formula	symmetry	case	theory	remark	result	measured
Al5LiNi	P4/mmm, #123	-	DFT (r2SCAN)	-	signed distance to the hull of all other phases (positive above) 10 meV per atom; DOS(E_F) 0.29 per eV per atom	-
CReTc2	P-6m2, #187	-	anisotropic Eliashberg theory in r2SCAN	-	superconducting transition temperature from anisotropic Eliashberg theory with the r2SCAN functional 1.0 K	-
AsB2Ca3H9	P2_1, #4	-	DFT (r2SCAN)	-	volumetric mass density 1.98 g/cm3; signed distance to the hull of all other phases (positive above) 19 meV per atom; cohesive energy per atom 3.43 eV per atom	-
F6HfZn	P312, #149	-	DFT (r2SCAN)	without LO-TO splitting	highest optical phonon frequency at Γ 630 1/cm	-
RhSbZr	Pnma, #62	-	DFT (r2SCAN)	-	volumetric mass density 9.15 g/cm3; signed distance to the hull of all other phases (positive above) 235 meV per atom; cohesive energy per atom 5.46 eV per atom; DOS(E_F) 0.08 per eV per atom	-
MgZn2-type Al2Hf	-	-	DFT (r2SCAN)	-	volumetric mass density 7.53 g/cm3; signed distance to the hull of all other phases (positive above) -50 meV per atom; cohesive energy per atom 5.03 eV per atom; DOS(E_F) 0.28 per eV per atom	density = 7.532 g/cm³ (X-ray)
LaN3	C2/m	-	DFT-PBE	-	total magnetic moment per atom 0.00 μ_B/atom	-
CsAgICl	Cmc21	-	r2SCAN+rVV10	-	formation enthalpy -1.26 eV per atom	-
SrTa2O6 (strontium metatantalate)	Pnma, #62	-	r2SCAN, of the electrons alone, at long wavelengths	-	n 2.115; double refraction 0.191	-
Al6Ba7NiSi7	P-6m2, #187	-	DFT (r2SCAN)	-	total magnetic moment per atom 0.00 μ_B/atom	-
B2MnSc	Pnma, #62	spin polarization neglected	DFT (r2SCAN)	-	formation enthalpy -0.57 eV per atom	-
AlBaBrH4	R3m, #160	-	DFT (r2SCAN)	-	volume per atom 19.9 Å3/atom	-